Calculated properties

Calculations on LaCr4Se8 (R-3m) with PBEsol+DMFT yield a maximum PM-phase persistent d-shell moment of 3.097 μ_B and a largest instantaneous d-electron local moment of 3.341 μ_B.
With PBEsol+DMFT, we obtain for the (11-20) facet of hexagonal AsBaPd (#187) (6.5 Å film) a maximum PM-phase persistent d-shell moment of 0.044 μ_B, a largest instantaneous d-electron local moment of 0.695 μ_B and a quasiparticle mass enhancement 1/Z of 1.007.
Calculations on Nb substituting for Mg in AlB2-type MgB2 (P6/mmm) (1 in 8) with PBEsol+DMFT yield a maximum PM-phase persistent d-shell moment of 0.239 μ_B and a largest instantaneous d-electron local moment of 1.704 μ_B.
Calculations on S substituting for C in V3C (Cmcm) (1 in 6) with PBEsol+DMFT yield a maximum PM-phase persistent d-shell moment of 0.160 μ_B and a largest instantaneous d-electron local moment of 1.860 μ_B.
Calculations on substitutional zirconium on the titanium site (site 1 of 3) in monoclinic HfN₅Ti₅ (#12) (20% Zr) with PBEsol+DMFT yield a maximum PM-phase persistent d-shell moment of 0.110 μ_B and a largest instantaneous d-electron local moment of 1.474 μ_B.
With PBEsol+DMFT, we obtain for substitutional beryllium on the bismuth site in rhombohedral BiFeO₃ (1 in 8) a maximum PM-phase persistent d-shell moment of 4.637 μ_B and a largest instantaneous d-electron local moment of 4.673 μ_B.
With PBEsol+DMFT, we obtain for substitutional arsenic on the oxygen site (site 7 of 7) in monoclinic Mo₂O₉Zn₃ (#11) (1 in 18) a maximum PM-phase persistent d-shell moment of 0.206 μ_B and a largest instantaneous d-electron local moment of 1.627 μ_B.
Calculations on cubic IrMnSiZr (#216) with PBEsol+DMFT yield a maximum PM-phase persistent d-shell moment of 0.105 μ_B and a largest instantaneous d-electron local moment of 1.739 μ_B.
With PBEsol+DMFT, we obtain for O substituting for B (7-fold site) in FeB4 (P63/mmc) (1 in 32) a maximum PM-phase persistent d-shell moment of 0.595 μ_B and a largest instantaneous d-electron local moment of 1.781 μ_B.
With PBEsol+DMFT, we obtain for the (001) facet of orthorhombic Al₂GeMn (#63) (15.7 Å film) a maximum PM-phase persistent d-shell moment of 0.742 μ_B, a largest instantaneous d-electron local moment of 2.043 μ_B and a quasiparticle mass enhancement 1/Z of 1.917.
Calculations on Cr2HfVN4 (R3m) with PBEsol+DMFT yield a maximum PM-phase persistent d-shell moment of 2.792 μ_B and a largest instantaneous d-electron local moment of 3.018 μ_B.
Calculations on a neutral hafnium vacancy (site 1 of 3) in trigonal C₂Hf₅N₄Ti (#164) (36-atom cell) with PBEsol+DMFT yield a maximum PM-phase persistent d-shell moment of 0.056 μ_B and a largest instantaneous d-electron local moment of 1.433 μ_B.
Calculations on tetragonal Ni₂Si₂Sr (#139) with PBEsol+DMFT yield a maximum PM-phase persistent d-shell moment of 0.056 μ_B, a largest instantaneous d-electron local moment of 0.972 μ_B and a quasiparticle mass enhancement 1/Z of 1.156.
With PBEsol+DMFT, we obtain for the (010) surface of Fe4Co (Fmmm) (4.0 Å film) a maximum PM-phase persistent d-shell moment of 2.323 μ_B and a largest instantaneous d-electron local moment of 2.643 μ_B.
With PBEsol+DMFT, we obtain for Mo substituting for Cr in CrWN2 (Cm) (1 in 8) a maximum PM-phase persistent d-shell moment of 2.536 μ_B and a largest instantaneous d-electron local moment of 2.888 μ_B.
With PBEsol+DMFT, we obtain for Na substituting for Fe in FeSn2 (I4/mcm) (1 in 8) (remark: not the ground state) a maximum PM-phase persistent d-shell moment of 2.028 μ_B and a largest instantaneous d-electron local moment of 2.443 μ_B.